DFT results

- near-interfacial V_O defect containing 2 added H atoms, a-La2O3 on a-SiO2, depth in a-La2O3 = 1.8 Å, relative to interface 1: HSE06 hybrid DFT (remark: one site in one model; the defect moves or rebonds away from this site; a lower structure may be missing; the passivant doesn't stay bonded at the defect; an unsure charge correction; its depth differs with its charge; includes a wider rearrangement of the stack; not checked against measurements) binding energy (positive if bound) relative to 2 separate atoms of interstitial H 5.5 Å into the amorphous La2O3 (Fermi level at mid-gap of amorphous La2O3) -0.59 eV